Calculated properties

We ran DFT-PBEsol on tetragonal CaSe·2H2O (space group P4mm) (compare: mixture) and found that its PBEsol equilibrium volume is 10.90 A^3/atom and its E_f (PBEsol) is -1.297 eV/atom.
When hexagonal ScTaAl3C4 (space group P-6m2) is calculated with DFT-PBE, the ρ is 5.67 g/cm3, the ΔE vs. competing phases is 68 meV atom⁻¹, the cohesive energy (E_coh) is 6.34 eV/atom and the density of states at the Fermi level is 0.19 per eV per atom.
When tetragonal TiVNi2Sb2 (space group I-42d) is calculated with DFT-r2SCAN, the atomic volume is 17.3 A^3/atom.
We ran r2SCAN+rVV10 on tetragonal Ta3Ni11Se2 (space group I4/mmm) and found that its ρ is 10.52 g/cm3, its ΔE vs. competing phases is 73 meV atom⁻¹, its cohesive energy (E_coh) is 5.56 eV/atom and its density of states at the Fermi level is 0.53 per eV per atom.
We ran DFT-HSE06 on monoclinic PtSi4P2 (space group Cm) and found that its atomic volume is 17.1 A^3/atom.
When hexagonal NdPt2Pb (space group P63/mmc) is calculated with DFT-r2SCAN (remark: 4f levels left out), the calculated bandgap energy is 0.00 eV.
When rhombohedral CrMoSb2O6 (space group R3) is calculated with DFT-r2SCAN, the maximum atomic magnetic moment μ_max is 2.27 μB, the Js is 0.00 T and the energy by which FM order is favored over the best competing order is -242 meV per magnetic atom.
We ran r2SCAN+rVV10 on tetragonal MgRuSn4 (space group I4/mcm) and found that its ΔHf is -0.21 eV/atom.
When hexagonal CrTaN2 (space group P63/mmc) is calculated with DFT-r2SCAN, the maximum atomic magnetic moment μ_max is 2.43 μB, the Js is 0.00 T, the magnitude of the spin polarisation of the Fermi-level density of states is 0.0 % and the energy by which FM order is favored over the best competing order is -32.7 meV per magnetic atom.
When orthorhombic lead iron tantalate (Pb2FeTaO6) (space group Amm2) is calculated with r2SCAN+U, the atomic volume is 13.1 A^3/atom.
We ran DFT-r2SCAN on rhombohedral LiEuS2 (space group R-3m) and found that its ΔHf is -1.77 eV/atom.
We ran DFT-PBE on rhombohedral palladium(II) chloride (PdCl2) (space group R3m) and found that its ρ is 2.80 g/cm3, its ΔE vs. competing phases is 20 meV atom⁻¹ and its cohesive energy (E_coh) is 2.71 eV/atom. In the lab, PdCl2 (phase not stated) shows a cohesive energy of 2.83 eV per atom (heats of formation). In the lab, PdCl2 (rhombic, Pnnm) shows a density of 4 g/cm³.
When rhombohedral RbZn2(BO3)Br2 (space group R32) is calculated with DFT-HSE06, the magnetic moment is 0.00 Bohr magnetons per atom.
We ran DFT-r2SCAN on orthorhombic K2CoS2 (space group Ibam) and found that its maximum atomic magnetic moment μ_max is 2.25 μB, its Js is 0.00 T and its energy by which FM order is favored over the best competing order is -112 meV per magnetic atom.
When rhombohedral terbium(III) sulfide (Tb2S3) (space group R-3c) is calculated with DFT-r2SCAN, the atomic volume is 25.6 A^3/atom.
We ran DFT-r2SCAN on triclinic FeCrO4(OH) (space group P-1) and found that its ΔHf is -1.61 eV/atom.